DFT results

gaseous TaF4(OH), name: tetrafluoro(hydroxo)tantalum by ωB97X-D3(BJ) → largest F–Ta–O bond angle 118 deg
gaseous TaF3(OH)⁻, singlet, anion of: trifluoro(hydroxo)tantalum by ωB97X-D3(BJ) → largest F–Ta–O bond angle 177 deg